Calculated properties

r2SCAN gives β-TeO<sub>3</sub> a calculated minimum vertical gap between the valence and conduction bands of 1.98 eV.
phonons alone in PBEsol, at 300 K gives RaRh<sub>2</sub>Si<sub>2</sub> (space group #139) an electron mean free path λ (300 K) of 15.5 nm.